We ran r²SCAN+rVV10 on GaCl3 adsorbate on a clean RuAl(110) substrate (coverage 1.00 per nm², reacted: split into GaCl (on Ru) and 2 × Cl (on Al and Ru), 2 Ga-Cl bonds opened) (remark: this method missed its lab check; counts from the monomer, though the vapour can be largely dimers) and found that its adsorption energy of the reacted state relative to the gas-phase molecule (negative if exothermic) is -3.94 eV.

When ZrCp(NMe2)3 adsorbed on dried amorphous SiO2, with strained, exposed Si and 1.4 free OH per nm² (coverage 0.69 per nm², reacted: split into ZrC9H17N2 (on O) and C2H6N (on Si), 1 Zr-N bond opened) is calculated with r²SCAN+rVV10 (remark: this method missed its lab check; one small patch, and a learned potential made the glass; the surface is metastable, as it has a lower form; other products may be lower), the adsorption energy of the reacted state relative to the gas-phase molecule (negative if exothermic) is -3.92 eV.

We ran RPBE-D3//r²SCAN+rVV10 on H2O2/Si(100)-(2×1)-H (one H bonded to each dimer atom) (coverage 0.85 per nm², reacted: split into O (on Si) and OH2 (unbound), 1 O-O and 1 O-H bonds opened and 1 O-H bond formed) (remark: not checked against measurements; other products may be lower) and found that its adsorption energy of the reacted state relative to the gas-phase molecule (negative if exothermic) is -4.88 eV.

We ran HSE06-D3//r²SCAN+rVV10 on HBr adsorbed on an amorphous Si3N4 surface carrying 4.3 NH2 and 4.3 NH groups per nm² (coverage 0.86 per nm², reacted: split into Br (unbound) and H (on N), 1 Br-H bond opened) (remark: not checked against measurements; one small patch, and a learned potential made the glass; the surface is metastable, as it has a lower form; other products may be lower) and found that its adsorption energy of the reacted state relative to the gas-phase molecule (negative if exothermic) is -1.67 eV.

When SiH4 adsorbed on the clean m-HfO2(-111) surface (coverage 0.76 per nm², reacted: split into SiH3 (on O) and H (on Hf), 1 Si-H bond opened) is calculated with HSE06-D3//r²SCAN+rVV10 (remark: not checked against measurements; other products may be lower), the adsorption energy of the reacted state relative to the gas-phase molecule (negative if exothermic) is -1.05 eV.

When Si2H6 on amorphous InGaZnO4 with 6.9 OH/nm² (coverage 0.86 per nm², reacted: split into SiH4 (unbound) and SiH2 (on O), 1 Si-Si and 1 Si-H bonds opened and 1 Si-H bond formed) is calculated with r²SCAN+rVV10 (remark: not checked against measurements; electrons probably enter the slab's conduction band, so it's sensitive to the cell and method; one small patch, and a learned potential made the glass; the surface is metastable, as it has a lower form; other products may be lower), the adsorption energy of the reacted state relative to the gas-phase molecule (negative if exothermic) is -0.97 eV.

When acetylacetone (enol) adsorbed on Si0.5Ge0.5(100), with OH on each dimer's Si and H on its Ge, on alternate sides of the row (coverage 0.82 per nm², reacted: 1 of its O on 1 Si, 1 of its C on 1 Ge, inserted into a surface bond, and in the surface 1 Ge-Si bond opened) is calculated with ωB97M-V//r²SCAN+rVV10 (remark: not checked against measurements; one random arrangement of the alloy; other products may be lower), the adsorption energy of the reacted state relative to the gas-phase molecule (negative if exothermic) is -1.27 eV.

When ClF3 adsorbate on a clean AlN(10-10) substrate (coverage 1.08 per nm², reacted: split into Cl (on N) and 3 × F (on Al), 3 Cl-F bonds opened) is calculated with ωB97M-V//r²SCAN+rVV10 (remark: not checked against measurements), the adsorption energy of the reacted state relative to the gas-phase molecule (negative if exothermic) is -11.29 eV.

We ran r²SCAN+rVV10 on SOCl2 adsorbed on bare W(110) (coverage 0.88 per nm², reacted: split into S (on W), O (on W) and 2 × Cl (on W), 1 S-O and 2 S-Cl bonds opened) (remark: this method missed its lab check) and found that its adsorption energy of the reacted state relative to the gas-phase molecule (negative if exothermic) is -12.04 eV.

When Si2Cl6 adsorbate on a clean NiAl(110) substrate (coverage 1.08 per nm², reacted: split into Si2Cl5 (on Ni) and Cl (on Al and Ni), 1 Si-Cl bond opened) is calculated with r²SCAN+rVV10 (remark: this method missed its lab check; other products may be lower), the adsorption energy of the reacted state relative to the gas-phase molecule (negative if exothermic) is -1.82 eV.

We ran RPBE on H2 on O-precovered Ir(111) (quarter monolayer, fcc hollows, 2×2 periodicity) (coverage 0.98 per nm², reacted: split into 2 × H (on Ir), 1 H-H bond opened) (remark: not checked against measurements) and found that its adsorption energy of the reacted state relative to the gas-phase molecule (negative if exothermic) is -0.43 eV.

We ran rev-vdW-DF2//r²SCAN+rVV10 on ClF3/Ge(100)-(2×1)-Cl (one Cl bonded to each dimer atom) (coverage 0.78 per nm², reacted: split into Cl (on Ge) and 3 × F (on Ge), 3 Cl-F bonds opened) (remark: not checked against measurements; other products may be lower) and found that its adsorption energy of the reacted state relative to the gas-phase molecule (negative if exothermic) is -7.02 eV.

We ran rev-vdW-DF2 on MoO2Cl2 on the bare palladium (111) surface (coverage 0.95 per nm², reacted: split into MoO2Cl (on Pd) and Cl (on Pd), 1 Mo-Cl bond opened) (remark: the same calculation in r2SCAN+rVV10 missed its lab check; other products may be lower) and found that its adsorption energy of the reacted state relative to the gas-phase molecule (negative if exothermic) is -1.82 eV.

We ran RPBE-D3//r²SCAN+rVV10 on SiCl4* on bixbyite In2O3(111) fluorinated with 3.4 bridging F per nm² (coverage 0.56 per nm², reacted: split into SiCl3 (on In and O) and Cl (on In), 1 Si-Cl bond opened) (remark: not checked against measurements; other products may be lower) and found that its adsorption energy of the reacted state relative to the gas-phase molecule (negative if exothermic) is -1.08 eV.

We ran ωB97M-V//r²SCAN+rVV10 on AlMe adsorbed on hydroxylated α-Al2O3(0001), with 15.3 bridging OH per nm² (coverage 0.73 per nm², reacted: AlCH4 (with H from the surface, on O)) (remark: not checked against measurements; other products may be lower) and found that its adsorption energy of the reacted state relative to the gas-phase molecule (negative if exothermic) is -3.78 eV.

We ran r²SCAN+rVV10 on SiH2I2/(2×2)-O/Ru(0001) with a quarter monolayer of hcp-site O (coverage 0.99 per nm², reacted: split into SiHI (on O and Ru), H (on Ru) and I (on Ru), 1 Si-H and 1 I-Si bonds opened) (remark: not checked against measurements; other products may be lower) and found that its adsorption energy of the reacted state relative to the gas-phase molecule (negative if exothermic) is -4.00 eV.

We ran r²SCAN+rVV10 on HfI4 adsorbate on a clean Cu2O(111) substrate (coverage 0.81 per nm², reacted: CuHfI4 (with Cu from the surface, on Cu and O)) (remark: not checked against measurements; the surface is metastable, as it has a lower form; other products may be lower) and found that its adsorption energy of the reacted state relative to the gas-phase molecule (negative if exothermic) is -5.32 eV.

When EtSH adsorbed on bare Ti(0001) (coverage 0.84 per nm², reacted: split into C2H5S (on Ti) and H (on Ti), 1 S-H bond opened) is calculated with r²SCAN+rVV10 (remark: this method missed its lab check; the slab's magnetism is unchecked; the slab's magnetism is probably much exaggerated; other products may be lower), the adsorption energy of the reacted state relative to the gas-phase molecule (negative if exothermic) is -4.01 eV.

We ran ωB97M-V//r²SCAN+rVV10 on Hf(OEt)4 adsorbed on 4H-SiC(0001), with one OH on each top Si atom (coverage 0.56 per nm², reacted: HfC8H21O4 (with H from the surface, on O)) (remark: not checked against measurements; an idealized termination; counts from the monomer, though the vapour can be largely dimers; other products may be lower) and found that its adsorption energy of the reacted state relative to the gas-phase molecule (negative if exothermic) is -2.05 eV.

We ran vdW-DF2 on SiBr4 adsorbate on a clean TiN(100) substrate (coverage 0.86 per nm², reacted: split into SiBr3 (on Ti) and Br (on Ti), 1 Br-Si bond opened) (remark: the same calculation in r2SCAN+rVV10 missed its lab check; other products may be lower) and found that its adsorption energy of the reacted state relative to the gas-phase molecule (negative if exothermic) is -2.88 eV.

We ran HSE06-D3//r²SCAN+rVV10 on NbCl5/anatase-TiO2(101), clean surface (coverage 0.86 per nm², reacted: split into NbCl4 (on O and Ti) and Cl (on Ti), 1 Nb-Cl bond opened) (remark: not checked against measurements; other products may be lower) and found that its adsorption energy of the reacted state relative to the gas-phase molecule (negative if exothermic) is -2.81 eV.

When SOCl2 adsorbed on bare CoSi2(111), ending in a Si-Co-Si trilayer (coverage 0.91 per nm², reacted: split into SO (on Co and Si) and 2 × Cl (on Co and Si), 2 S-Cl bonds opened) is calculated with rev-vdW-DF2 (remark: not checked against measurements; other products may be lower), the adsorption energy of the reacted state relative to the gas-phase molecule (negative if exothermic) is -4.54 eV.

We ran RPBE-D3//r²SCAN+rVV10 on AlMe2(OiPr) adsorbed on hydroxylated rutile SnO2(110), with 4.7 terminal OH and 4.7 bridging OH per nm² (coverage 0.78 per nm², reacted: AlC5H14O (with H from the surface, on O)) (remark: not checked against measurements; depends on the slab's thickness; counts from the monomer, though the vapour can be largely dimers) and found that its adsorption energy of the reacted state relative to the gas-phase molecule (negative if exothermic) is -1.92 eV.

When HfCl4 adsorbed on zinc-blende ZnS(110), with one H2S for each top Zn, a third of them split into SH and H (coverage 0.82 per nm², reacted: HfSH2Cl4 (with H2S from the surface, on S and Zn)) is calculated with ωB97M-V//r²SCAN+rVV10 (remark: not checked against measurements; other products may be lower), the adsorption energy of the reacted state relative to the gas-phase molecule (negative if exothermic) is -1.46 eV.